reaction HCOOH* → HCO* + OH* on Ir(111) precovered with 1.9 hfac per nm², 1.61 nm² cell, hfac: hexafluoroacetylacetonate
functional: r2SCAN+rVV10//rev-vdW-DF2
remark: the same calculation in rev-vdW-DF2 missed its lab check on clean surfaces' barriers; the clean surface's cell may differ in width
ΔE$_{a}$,app (covered − clean), with gas-phase reference states: -0.03 eV